{"compound": "Si2CGe", "space_group": "Pmn2_1", "method": "rSCAN", "N(E) within ~0.2 eV of EF [states/eV per atom]": 0.112}
{"compound": "B1 TaC(001) surface", "system": "d_slab = 4.5 Å", "method": "RPBE", "N(E) within ~0.2 eV of EF [states/eV per atom]": 0.358}